DFT results

compound; symmetry; theory; mean density of states in a window of roughly ±0.2 eV centred on E_F [states/eV per atom]
BaMoSbO6; #149; PBEsol+U; 0.268